Simulation summary

formula, symmetry, case, functional, remark, result
D022 VPt3, I4/mmm, "As_Pt (site 2 of 2), substituted fraction x = 1/24", HSE06 hybrid DFT, doubtful, M_tot per cell 13.33 μB
SnGe2Se2Te, P3m1, "Sb_Ge (site 2 of 4), substituted fraction x = 1/12", r2SCAN meta-GGA, -, lattice parameter along the a axis 4.085 Å; c lattice constant 22.32 Å; average distance from the impurity site to the 6 nearest atoms 3.033 Å; relative variation of the volume per atom 0.853 %
Ca2MnSnSe4, P2/m, -, DFT-LDA, -, highest spin moment of any atom 4.281 μB
RuNi4Al5, P4/m, -, MACE-MPA-0 (machine-learned potential), -, atomic volume 12.4 Å³ per atom
MnAl5(10-10) slab, P-62m, 8.1 Å thick film, r2SCAN meta-GGA, -, E_surf 1.40 J m⁻²
Nb2RuPd5, Pbam, "neutral Pd-on-Ru antisite, 32-atom cell, from the pure elements", HSE06 hybrid DFT, doubtful: it includes the strain energy of another functional's geometry, formation energy E_f 0.55 eV
YPd6Ga4, P-6m2, -, HSE06 hybrid DFT, -, density of states N(E) averaged over approximately E_F ± 0.4 eV 0.339 states/eV per atom
RbYTl2Cl6, R3, "neutral Y_i, calculated in a cell of 30 atoms", DD-r²SCANH, -, calculated largest eigenvalue gap in the neighborhood of the Fermi level 3.349 eV; calculated energy separation between the highest filled and lowest empty states 1.766 eV; M_tot per cell 1 μB; highest spin moment of any atom 0.216 μB
Nb5Mo4Fe(110) slab, P4/mmm, 9.0 Å thick film, HSE06 hybrid DFT, doubtful, density of states N(E) averaged over approximately E_F ± 0.2 eV 0.523 states/eV per atom
TiNbRu6, P4/mmm, "neutral Ti_Ru (next to 8 Ru and 4 Ti), 32-atom supercell, elemental reference states", r²SCAN+SOC, doubtful: it includes the strain energy of another functional's geometry, formation energy E_f -0.74 eV
YRh4Ga2Al(10-10) slab, R-3m, 6.2 Å thick film, r2SCAN meta-GGA, -, density of states N(E) averaged over approximately E_F ± 0.2 eV 0.413 states/eV per atom
La3Pt2Si4, C2/m, "neutral Vac_La (site 1 of 2), 27-atom supercell, elemental reference states", DFT (PBEsol), -, formation energy E_f 4.63 eV
Zr2TiNi, P4mm, -, MACE-MPA-0 (machine-learned potential), -, formation energy from the elements -0.17 eV/atom
MnFe2Ni3, C2/m, "(100) surface, 7.4 Å film", SOGGA, -, WF 4.15 eV
Mg2PdNi, P4/mmm, -, r²SCAN+SOC, -, density of states N(E) averaged over approximately E_F ± 0.4 eV 0.356 states/eV per atom
Sr4Ag6AlGaSn8, I-42m, -, PET-OMat-S (machine-learned potential), -, formation energy from the elements -0.37 eV/atom